Simulation summary

Compound; Symmetry; Case; Theory; r2SCAN+U bandgap with 4f electrons treated as valence [eV]
La3Yb; Pm-3m; U: 5, valence: 2; r²SCAN+U, with Yb²⁺ and U = 5 eV; 0.00